We ran ωB97X-D3(BJ) on the transition state of the gas-phase protolysis WBr2F3 + HF → WBrF4 + HBr (doublet path) and found that its bond-breaking W···Br distance is 2.70 Å, its Mayer bond order of the scissile tungsten–bromine bond is 0.49, its bond-breaking H···F distance is 1.31 Å, its Mayer bond order of the scissile hydrogen–fluorine bond is 0.28, its bond-forming W···F distance is 2.04 Å and its Mayer bond order of the forming W-F bond is 0.60.